SrBi2Nb2O9 (space group Cmc21), holes
functional: r²SCAN + SOC
absolute Seebeck coefficient S(T = 900 K) at doping level N = 1e+18 cm⁻³: 838 uV/K
absolute Seebeck coefficient S(T = 900 K) at doping level N = 1e+19 cm⁻³: 639 uV/K
absolute Seebeck coefficient S(T = 900 K) at doping level N = 1e+20 cm⁻³: 441 uV/K
absolute Seebeck coefficient S(T = 900 K) at doping level N = 1e+21 cm⁻³: 244 uV/K